Relaxed structures from a DFT study of interstitial F at the 90° Shockley partial in Ge (Fd-3m)

They can include metastable forms and reference structures, such as a clean host or a free molecule. Learned potentials proposed many of the starting structures, and made any amorphous part.

The defect in the dipole's cell (FGe576, charge -1), relaxed in r2SCAN:
577
Lattice="19.6666 -19.7399 -0.006 21.9507 19.7399 -0.0039 0 0 16.0607" pbc="T T T"
Ge 17.203 -13.558 0.04
Ge 24.114 -13.558 0.037
Ge 19.511 -12.735 0.032
Ge 26.378 -12.686 0.03
Ge 12.459 -10.284 0.029
Ge 19.469 -10.275 -0.007
Ge 7.8 -6.948 0.049
Ge 10.131 -6.043 0.046
Ge 32.091 3.518 0.043
Ge 32.088 6.039 0.042
Ge 34.419 6.952 0.04
Ge 27.41 9.461 0.003
Ge 22.744 10.283 -0.004
Ge 29.753 10.287 0.029
Ge 15.83 12.715 0.017
Ge 22.712 12.745 0.031
Ge 18.102 13.572 0.029
Ge 25.024 13.566 0.043
Ge 21.951 -16.857 0.088
Ge 17.33 -16.017 0.085
Ge 10.12 -3.52 0.069
Ge 33.163 -2.993 0.078
Ge 5.281 -2.871 0.105
Ge 39.631 -0.416 0.147
Ge 36.99 2.872 0.109
Ge 9.042 3.031 0.113
Ge 4.55 3.729 0.094
Ge 18.006 16.024 0.074
Ge 24.926 16.026 0.082
Ge 20.279 16.863 0.081
Ge 2.603 0.422 0.177
Ge 37.27 0.404 0.181
Ge 4.953 -0.41 0.254
Ge 32.683 -0.605 0.426
Ge 9.489 0.653 0.542
Ge 30.341 -0.632 1.549
Ge 11.857 0.671 1.495
Ge 16.428 -0.414 1.778
Ge 25.723 0.418 1.833
Ge 29.779 -10.217 1.944
Ge 32.084 -7.074 1.939
Ge 27.53 -6.177 1.931
Ge 20.766 -3.702 1.917
Ge 27.59 -3.738 1.9
Ge 13.723 -3.63 1.901
Ge 29.903 -3.021 1.879
Ge 16.122 -2.864 1.901
Ge 23.098 -2.861 1.914
Ge 23.368 -0.407 1.87
Ge 18.782 0.414 1.853
Ge 19.079 2.867 1.906
Ge 26.062 2.866 1.914
Ge 12.303 3.053 1.866
Ge 28.473 3.635 1.92
Ge 21.408 3.71 1.927
Ge 14.613 3.761 1.883
Ge 14.675 6.201 1.926
Ge 16.975 7.007 1.945
Ge 10.124 7.108 1.942
Ge 12.434 10.25 1.948
Ge 20.677 -13.561 2.045
Ge 16.006 -12.745 2.039
Ge 22.967 -12.728 2.038
Ge 15.976 -10.273 2.006
Ge 22.924 -10.273 1.997
Ge 18.304 -9.454 1.995
Ge 11.29 -9.425 2.038
Ge 25.213 -9.429 1.987
Ge 18.333 -6.989 1.956
Ge 25.231 -6.985 1.952
Ge 11.302 -6.915 2.042
Ge 20.661 -6.164 1.952
Ge 34.356 -6.228 2.026
Ge 13.659 -6.115 1.958
Ge 28.544 6.119 1.97
Ge 21.535 6.172 1.954
Ge 7.856 6.26 2.049
Ge 30.907 6.915 2.035
Ge 23.868 6.998 1.966
Ge 30.922 9.425 2.035
Ge 16.996 9.452 1.98
Ge 23.905 9.463 2
Ge 19.289 10.289 1.993
Ge 26.236 10.281 2.015
Ge 19.252 12.744 2.031
Ge 26.213 12.753 2.046
Ge 21.546 13.571 2.042
Ge 18.51 -16.849 2.095
Ge 20.794 -16.017 2.091
Ge 13.682 -13.59 2.055
Ge 6.588 -6.148 2.062
Ge 34.294 -3.797 2.075
Ge 6.512 -3.673 2.1
Ge 36.526 -2.883 2.084
Ge 8.828 -2.769 2.115
Ge 40.763 0.426 2.143
Ge 33.388 2.764 2.088
Ge 5.699 2.896 2.111
Ge 35.71 3.676 2.075
Ge 7.916 3.829 2.109
Ge 21.445 16.027 2.081
Ge 23.737 16.855 2.095
Ge 1.489 -0.419 2.172
Ge 36.171 -0.429 2.22
Ge 6.061 0.444 2.286
Ge 33.78 0.317 2.388
Ge 8.437 -0.325 2.479
Ge 12.916 -0.31 3.579
Ge 29.292 0.299 3.668
Ge 26.88 -0.413 3.806
Ge 15.308 0.427 3.756
Ge 28.635 -7.012 3.943
Ge 30.948 -6.3 3.939
Ge 30.954 -3.896 3.913
Ge 17.274 -3.699 3.914
Ge 24.221 -3.685 3.922
Ge 19.632 -2.875 3.919
Ge 26.54 -2.859 3.904
Ge 12.552 -2.761 3.899
Ge 19.908 -0.42 3.864
Ge 22.259 0.424 3.881
Ge 29.645 2.758 3.919
Ge 15.654 2.874 3.883
Ge 22.555 2.878 3.922
Ge 17.968 3.703 3.91
Ge 24.92 3.703 3.929
Ge 11.258 3.937 3.9
Ge 18.084 6.163 3.949
Ge 11.263 6.339 3.938
Ge 13.576 7.047 3.938
Ge 17.2 -13.558 4.05
Ge 19.51 -12.734 4.044
Ge 26.381 -12.682 4.045
Ge 12.458 -10.286 4.042
Ge 19.47 -10.273 4.007
Ge 26.347 -10.248 3.999
Ge 14.797 -9.449 4.008
Ge 21.78 -9.444 3.999
Ge 28.635 -9.431 3.955
Ge 14.823 -6.965 3.97
Ge 21.808 -6.984 3.963
Ge 17.175 -6.166 3.958
Ge 24.118 -6.144 3.955
Ge 25.026 6.169 3.967
Ge 20.396 7 3.962
Ge 27.383 6.967 3.983
Ge 13.578 9.467 3.958
Ge 20.43 9.459 3.997
Ge 27.414 9.452 4.017
Ge 15.869 10.276 3.993
Ge 22.743 10.285 4.009
Ge 29.753 10.287 4.042
Ge 15.833 12.71 4.034
Ge 22.711 12.746 4.045
Ge 18.104 13.571 4.043
Ge 21.961 -16.856 4.1
Ge 17.303 -16.018 4.085
Ge 24.117 -13.555 4.051
Ge 7.799 -6.949 4.065
Ge 10.129 -6.043 4.061
Ge 10.117 -3.521 4.084
Ge 33.184 -3 4.104
Ge 5.282 -2.871 4.12
Ge 36.946 2.877 4.091
Ge 9.041 3.031 4.13
Ge 32.094 3.521 4.064
Ge 4.557 3.732 4.108
Ge 32.083 6.041 4.051
Ge 34.415 6.95 4.052
Ge 25.024 13.567 4.057
Ge 18.01 16.022 4.088
Ge 24.926 16.027 4.096
Ge 20.282 16.864 4.094
Ge 39.661 -0.411 4.153
Ge 2.604 0.422 4.188
Ge 37.316 0.42 4.191
Ge 4.953 -0.41 4.266
Ge 32.744 -0.614 4.497
Ge 9.487 0.653 4.559
Ge 11.855 0.671 5.512
Ge 30.401 -0.622 5.63
Ge 16.427 -0.414 5.786
Ge 25.764 0.409 5.843
Ge 27.535 -6.168 5.948
Ge 20.771 -3.7 5.928
Ge 27.603 -3.727 5.921
Ge 13.722 -3.629 5.914
Ge 29.919 -3.009 5.908
Ge 16.121 -2.864 5.913
Ge 23.105 -2.859 5.926
Ge 23.395 -0.407 5.877
Ge 18.781 0.415 5.856
Ge 19.078 2.868 5.909
Ge 26.072 2.86 5.928
Ge 12.303 3.052 5.883
Ge 28.484 3.625 5.942
Ge 21.408 3.711 5.92
Ge 14.612 3.762 5.899
Ge 14.675 6.202 5.941
Ge 15.979 -10.269 6.019
Ge 22.927 -10.271 6.011
Ge 29.78 -10.216 5.959
Ge 18.307 -9.451 6.009
Ge 25.216 -9.425 6.002
Ge 32.084 -7.069 5.961
Ge 18.336 -6.987 5.97
Ge 25.236 -6.98 5.967
Ge 20.664 -6.161 5.965
Ge 34.36 -6.234 6.043
Ge 13.659 -6.115 5.972
Ge 28.549 6.111 5.986
Ge 21.536 6.172 5.964
Ge 30.908 6.917 6.046
Ge 16.974 7.007 5.962
Ge 23.868 6.998 5.975
Ge 10.124 7.11 5.957
Ge 30.922 9.427 6.049
Ge 16.996 9.452 5.998
Ge 23.905 9.463 6.012
Ge 12.434 10.254 5.965
Ge 19.29 10.289 6.009
Ge 26.235 10.279 6.025
Ge 19.252 12.743 6.047
Ge 18.512 -16.849 6.089
Ge 20.796 -16.015 6.094
Ge 13.69 -13.584 6.065
Ge 20.679 -13.559 6.056
Ge 16.012 -12.741 6.051
Ge 22.969 -12.726 6.052
Ge 11.29 -9.424 6.051
Ge 11.302 -6.914 6.056
Ge 6.587 -6.148 6.077
Ge 34.305 -3.808 6.099
Ge 6.51 -3.672 6.116
Ge 36.535 -2.887 6.098
Ge 8.826 -2.769 6.13
Ge 33.403 2.772 6.1
Ge 5.698 2.896 6.128
Ge 35.718 3.685 6.089
Ge 7.916 3.829 6.126
Ge 7.856 6.261 6.065
Ge 26.212 12.753 6.059
Ge 21.547 13.571 6.057
Ge 21.447 16.026 6.095
Ge 23.738 16.856 6.109
Ge 1.497 -0.418 6.186
Ge 36.23 -0.427 6.213
Ge 40.775 0.428 6.158
Ge 6.056 0.443 6.302
Ge 33.876 0.343 6.408
Ge 8.433 -0.325 6.494
Ge 12.919 -0.31 7.594
Ge 26.887 -0.416 7.842
Ge 29.312 0.263 7.755
Ge 15.314 0.427 7.769
Ge 30.964 -3.881 7.945
Ge 17.272 -3.699 7.925
Ge 24.219 -3.688 7.937
Ge 19.629 -2.877 7.928
Ge 26.536 -2.86 7.924
Ge 12.553 -2.761 7.913
Ge 19.899 -0.421 7.866
Ge 22.246 0.42 7.874
Ge 29.646 2.731 7.941
Ge 15.66 2.873 7.896
Ge 22.527 2.876 7.922
Ge 17.976 3.701 7.922
Ge 24.877 3.703 7.912
Ge 11.257 3.938 7.915
Ge 19.473 -10.271 8.02
Ge 26.347 -10.248 8.013
Ge 14.8 -9.447 8.022
Ge 21.782 -9.443 8.013
Ge 28.635 -9.43 7.969
Ge 14.824 -6.964 7.983
Ge 21.808 -6.984 7.977
Ge 28.637 -7.01 7.959
Ge 30.949 -6.287 7.961
Ge 17.175 -6.165 7.971
Ge 24.117 -6.145 7.97
Ge 18.085 6.161 7.964
Ge 25.022 6.169 7.979
Ge 11.263 6.34 7.953
Ge 13.576 7.046 7.953
Ge 20.397 6.997 7.975
Ge 27.381 6.971 7.99
Ge 13.578 9.466 7.973
Ge 20.431 9.458 8.013
Ge 27.411 9.455 8.028
Ge 15.869 10.277 8.011
Ge 22.743 10.284 8.023
Ge 21.95 -16.856 8.115
Ge 17.336 -16.014 8.087
Ge 17.208 -13.554 8.061
Ge 24.115 -13.556 8.066
Ge 19.515 -12.731 8.058
Ge 26.379 -12.683 8.06
Ge 12.461 -10.282 8.056
Ge 7.799 -6.948 8.08
Ge 10.13 -6.043 8.075
Ge 10.117 -3.52 8.099
Ge 33.197 -2.977 8.112
Ge 5.28 -2.871 8.136
Ge 36.999 2.875 8.075
Ge 9.041 3.031 8.146
Ge 32.096 3.53 8.077
Ge 4.55 3.73 8.123
Ge 32.094 6.044 8.056
Ge 34.426 6.955 8.064
Ge 29.753 10.287 8.055
Ge 15.832 12.711 8.055
Ge 22.711 12.746 8.06
Ge 18.105 13.57 8.059
Ge 25.023 13.567 8.071
Ge 18.014 16.02 8.103
Ge 24.925 16.027 8.111
Ge 20.287 16.862 8.11
Ge 39.676 -0.414 8.168
Ge 2.599 0.422 8.208
Ge 37.339 0.414 8.204
Ge 4.95 -0.409 8.285
Ge 32.735 -0.582 8.419
Ge 9.486 0.653 8.574
Ge 11.857 0.67 9.526
Ge 30.437 -0.597 9.757
Ge 16.432 -0.414 9.801
Ge 25.694 0.394 9.839
Ge 20.76 -3.703 9.941
Ge 27.597 -3.737 9.935
Ge 13.724 -3.629 9.929
Ge 29.905 -2.99 9.931
Ge 16.125 -2.864 9.927
Ge 23.088 -2.868 9.937
Ge 23.344 -0.413 9.882
Ge 18.788 0.413 9.87
Ge 19.082 2.866 9.927
Ge 25.982 2.852 9.919
Ge 12.305 3.052 9.897
Ge 28.368 3.65 9.867
Ge 21.412 3.708 9.94
Ge 14.616 3.76 9.913
Ge 15.985 -10.263 10.032
Ge 22.923 -10.276 10.026
Ge 29.779 -10.215 9.974
Ge 18.311 -9.45 10.023
Ge 25.212 -9.431 10.016
Ge 32.083 -7.072 9.975
Ge 18.334 -6.986 9.984
Ge 25.23 -6.987 9.982
Ge 20.661 -6.164 9.979
Ge 27.529 -6.175 9.963
Ge 13.661 -6.115 9.986
Ge 33.536 2.758 10.02
Ge 28.533 6.127 10.005
Ge 14.676 6.2 9.955
Ge 21.534 6.17 9.979
Ge 30.909 6.912 10.045
Ge 16.976 7.005 9.977
Ge 23.865 6.997 9.988
Ge 10.123 7.11 9.972
Ge 16.997 9.451 10.015
Ge 23.904 9.462 10.027
Ge 12.434 10.253 9.979
Ge 19.29 10.288 10.025
Ge 26.234 10.281 10.039
Ge 18.502 -16.851 10.114
Ge 20.788 -16.019 10.116
Ge 13.707 -13.574 10.073
Ge 20.675 -13.562 10.073
Ge 16.025 -12.733 10.065
Ge 22.965 -12.73 10.067
Ge 11.292 -9.425 10.065
Ge 11.302 -6.914 10.071
Ge 34.355 -6.225 10.061
Ge 6.587 -6.148 10.092
Ge 34.3 -3.796 10.112
Ge 6.509 -3.672 10.131
Ge 36.537 -2.89 10.112
Ge 8.827 -2.769 10.146
Ge 5.694 2.896 10.143
Ge 35.811 3.698 10.072
Ge 7.913 3.829 10.141
Ge 7.855 6.261 10.08
Ge 30.919 9.426 10.065
Ge 19.252 12.743 10.063
Ge 26.211 12.754 10.074
Ge 21.547 13.571 10.073
Ge 21.446 16.026 10.114
Ge 23.737 16.856 10.126
Ge 1.49 -0.418 10.208
Ge 36.229 -0.434 10.216
Ge 40.766 0.425 10.184
Ge 6.055 0.443 10.319
Ge 33.873 0.317 10.373
Ge 8.433 -0.325 10.51
Ge 12.922 -0.31 11.609
Ge 29.028 0.145 11.721
Ge 15.317 0.426 11.784
Ge 30.948 -3.905 11.946
Ge 17.274 -3.697 11.943
Ge 19.631 -2.876 11.947
Ge 26.476 -2.932 11.937
Ge 12.555 -2.761 11.929
Ge 26.687 -0.501 11.865
Ge 19.898 -0.421 11.889
Ge 22.242 0.42 11.902
Ge 15.661 2.873 11.912
Ge 22.53 2.875 11.95
Ge 17.977 3.699 11.939
Ge 11.258 3.937 11.929
Ge 19.465 -10.28 12.037
Ge 26.342 -10.252 12.029
Ge 21.772 -9.456 12.029
Ge 14.813 -9.436 12.038
Ge 28.63 -9.436 11.985
Ge 14.828 -6.956 11.999
Ge 21.79 -7.001 11.993
Ge 28.629 -7.018 11.973
Ge 30.941 -6.305 11.976
Ge 17.179 -6.162 11.988
Ge 24.094 -6.173 11.985
Ge 24.171 -3.726 11.953
Ge 29.004 2.576 11.953
F 30.954 2.746 12.042
Ge 24.884 3.706 11.953
Ge 18.086 6.159 11.98
Ge 25.013 6.172 11.996
Ge 11.263 6.34 11.967
Ge 13.577 7.044 11.967
Ge 20.397 6.996 11.992
Ge 27.365 6.979 12.009
Ge 13.579 9.464 11.986
Ge 20.431 9.457 12.028
Ge 27.408 9.461 12.044
Ge 15.868 10.278 12.026
Ge 22.743 10.283 12.039
Ge 21.949 -16.858 12.133
Ge 17.317 -16.023 12.117
Ge 17.202 -13.562 12.081
Ge 24.112 -13.558 12.082
Ge 19.509 -12.739 12.075
Ge 26.377 -12.686 12.076
Ge 12.476 -10.259 12.072
Ge 7.799 -6.948 12.095
Ge 10.13 -6.043 12.091
Ge 10.119 -3.52 12.114
Ge 33.165 -2.971 12.118
Ge 36.97 2.87 12.125
Ge 4.548 3.729 12.14
Ge 32.652 3.691 12.104
Ge 32.119 6.125 12.079
Ge 34.465 6.985 12.082
Ge 29.752 10.286 12.072
Ge 15.831 12.713 12.069
Ge 22.711 12.745 12.076
Ge 18.104 13.571 12.076
Ge 25.023 13.566 12.088
Ge 18.012 16.022 12.12
Ge 24.924 16.028 12.128
Ge 20.283 16.864 12.127
Ge 5.28 -2.871 12.152
Ge 39.651 -0.413 12.195
Ge 2.597 0.421 12.227
Ge 37.299 0.405 12.231
Ge 9.041 3.031 12.16
Ge 4.948 -0.409 12.302
Ge 32.608 -0.58 12.351
Ge 9.489 0.653 12.588
Ge 11.859 0.671 13.541
Ge 30.313 -0.601 13.65
Ge 16.431 -0.414 13.82
Ge 27.582 -3.748 13.949
Ge 13.724 -3.629 13.946
Ge 29.886 -3.002 13.924
Ge 16.125 -2.864 13.945
Ge 23.324 -0.416 13.924
Ge 18.787 0.413 13.892
Ge 25.662 0.402 13.89
Ge 19.081 2.865 13.946
Ge 12.306 3.052 13.912
Ge 14.616 3.76 13.929
Ge 22.92 -10.278 14.042
Ge 29.778 -10.218 13.989
Ge 18.308 -9.452 14.041
Ge 25.209 -9.435 14.033
Ge 32.085 -7.08 13.986
Ge 18.331 -6.989 14.002
Ge 25.224 -6.992 13.998
Ge 20.658 -6.167 13.997
Ge 27.522 -6.184 13.979
Ge 13.661 -6.115 14.004
Ge 20.756 -3.706 13.963
Ge 23.082 -2.871 13.961
Ge 25.976 2.858 13.982
Ge 21.411 3.708 13.964
Ge 28.36 3.666 14.045
Ge 28.528 6.142 14.013
Ge 14.677 6.2 13.97
Ge 21.533 6.17 13.998
Ge 16.976 7.004 13.992
Ge 23.864 6.998 14.01
Ge 10.123 7.108 13.987
Ge 16.997 9.45 14.029
Ge 23.904 9.463 14.044
Ge 12.434 10.247 13.994
Ge 19.29 10.288 14.04
Ge 18.5 -16.853 14.136
Ge 20.787 -16.02 14.133
Ge 13.702 -13.577 14.109
Ge 20.673 -13.564 14.09
Ge 16.022 -12.737 14.085
Ge 22.963 -12.732 14.084
Ge 15.982 -10.266 14.052
Ge 11.292 -9.425 14.084
Ge 11.303 -6.914 14.087
Ge 34.351 -6.219 14.071
Ge 6.588 -6.148 14.108
Ge 34.29 -3.784 14.114
Ge 6.511 -3.672 14.146
Ge 36.528 -2.886 14.127
Ge 7.855 6.26 14.094
Ge 30.907 6.913 14.094
Ge 30.919 9.426 14.079
Ge 26.234 10.281 14.058
Ge 19.252 12.743 14.078
Ge 26.212 12.753 14.091
Ge 21.547 13.57 14.089
Ge 21.445 16.026 14.129
Ge 23.736 16.856 14.143
Ge 8.828 -2.769 14.16
Ge 1.485 -0.419 14.227
Ge 36.155 -0.438 14.242
Ge 40.756 0.423 14.203
Ge 33.523 2.755 14.218
Ge 5.695 2.896 14.158
Ge 35.803 3.693 14.157
Ge 7.914 3.828 14.155
Ge 33.748 0.273 14.348
Ge 6.059 0.444 14.333
Ge 8.435 -0.325 14.524
Ge 12.922 -0.31 15.625
Ge 29.19 0.304 15.694
Ge 15.316 0.427 15.802
Ge 30.94 -3.905 15.945
Ge 26.52 -2.871 15.948
Ge 12.555 -2.761 15.944
Ge 19.89 -0.422 15.916
Ge 26.81 -0.421 15.864
Ge 22.231 0.422 15.936
Ge 15.661 2.874 15.929
Ge 11.258 3.937 15.944
Ge 26.343 -10.253 16.044
Ge 21.778 -9.447 16.045
Ge 28.632 -9.438 16
Ge 14.822 -6.965 16.016
Ge 21.802 -6.988 16.009
Ge 28.63 -7.021 15.987
Ge 30.943 -6.307 15.982
Ge 17.174 -6.167 16.005
Ge 24.11 -6.151 16.001
Ge 17.27 -3.701 15.962
Ge 24.205 -3.695 15.97
Ge 19.626 -2.878 15.967
Ge 29.626 2.743 15.964
Ge 22.522 2.877 15.978
Ge 17.977 3.699 15.957
Ge 24.872 3.708 15.998
Ge 18.086 6.159 15.996
Ge 25.018 6.174 16.014
Ge 11.263 6.339 15.982
Ge 13.577 7.044 15.983
Ge 20.397 6.997 16.009
Ge 27.375 6.98 16.034
Ge 13.578 9.463 16.002
Ge 20.431 9.457 16.044
Ge 15.867 10.279 16.038
Ge 14.798 -9.45 16.055
